DFT results

Calculations on HfCl4 adsorbed on a full inhibitor layer of pivalic acid (bound by tBuCOOH + NH2* → C5H9O2* + NH3; 3.4 per nm²) on amorphous Si3N4 with 4.3 NH2 and 4.3 NH per 100 Å² of surface (surface cell area 1.16 nm²) with transition-state theory on ωB97M-V//r2SCAN+rVV10 (remark: not checked against measurements; one patch of a glass that a learned potential made; the slab has a lower form; with estimated vibrations) yield a log10(k_des/s⁻¹) for molecular desorption at 150 °C of 12.6.
With transition-state theory on HSE06-D3(BJ)//r2SCAN+rVV10, we obtain for pentakis(dimethylamido)tantalum adsorbed on a full inhibitor layer of bis(dimethylamino)dimethylsilane (bound by SiMe2(NMe2)2 + H* → SiC4H12N* + C2H7N; 0.7 per nm²) on methylated amorphous SiO2 (a model of SiOCH), with 2.8 Si-CH3 and 1.4 OH per nm² (1.45 nm² cell) (remark: not checked against measurements; one patch of a glass that a learned potential made; the slab may have a lower form; with estimated vibrations) a log10(k_des/s⁻¹) for molecular desorption at 150 °C of 10.9 and a log10(k_des/s⁻¹) for molecular desorption at 250 °C of 12.6.
With transition-state theory on r2SCAN+rVV10, we obtain for bis(ethylcyclopentadienyl)ruthenium adsorbed on a full inhibitor layer of pivalic acid (bound by tBuCOOH → C5H9O2* + ½ H2; 3.9 per nm²), less one molecule per cell, on TiN(100) (clean surface) (surface cell area 1.78 nm²) (remark: not checked against measurements; its electronic state is in doubt; with estimated vibrations) a log10(k_des/s⁻¹) for molecular desorption at 150 °C of 12.2.
With transition-state theory on rev-vdW-DF2//r2SCAN+rVV10, we obtain for tricarbonyl(1,3-cyclohexadiene)ruthenium adsorbed on a full inhibitor layer of pyridine (bound by pyridine → pyridine*; 2.5 per nm²) on clean Ru(0001) surface (surface cell area 1.57 nm²) (remark: not checked against measurements; it binds more strongly between the inhibitors; with estimated vibrations) a log10(k_des/s⁻¹) for molecular desorption at 150 °C of 12.6.